First-principles data

In3Se3S (R-3m, no. 166) was studied in DFT (PBEsol), where its E_f equals -0.47 eV per atom.
Within DFT (PBEsol), LaLuO3 (R-3) is found to have an E_f of -3.52 eV per atom.
Within DFT (PBEsol), Y3ScAl4 intermetallic (Im-3m, no. 229) is found to have an E_f of -0.42 eV per atom.
Y2ScGa6 intermetallic (P6/mmm, no. 191) was studied in DFT (PBEsol), where its E_f equals -0.65 eV per atom.
BaSr4Ca8 intermetallic (C2/m, no. 12) was studied in r²SCAN+SOC (remark: doubtful: it includes the strain energy of another functional's geometry), where its E_f equals 0.02 eV per atom.
BaSrAu6Ga4 intermetallic (P6/mmm, no. 191) was studied in DFT (PBEsol), where its E_f equals -0.47 eV per atom.
Rh2NiZn3 intermetallic (P-3m1, no. 164) was studied in DFT (PBEsol), where its E_f equals -0.35 eV per atom.
the zirconium tantalum niobium nitride Zr2TaNb3N2 (Imma, no. 74) was studied in r2SCAN meta-GGA, where its E_f equals -0.94 eV per atom.